Task: estimate the DFT (r2SCAN) result for Pd5Ag intermetallic (space group No. 59).
Answer: ⟨q_Bader⟩(Pd) -0.03 e and ⟨q_Bader⟩(Ag) 0.15 e